Computed values

According to one-shot HSE06 on r2SCAN+rVV10 orbitals and geometries, a free-standing wurtzite (P6_3mc) GaN(10-10) slab with 6 cation layers (2×1 lateral cell (33 Å²), no adsorbates, 1 substitutional Sc at Ga sites, dopants in cation layer 1 from the surface) (remark: the same calculation in r2SCAN+rVV10 missed its lab check) has a segregation energy relative to the film centre, negative if favourable of -0.302 eV per Sc.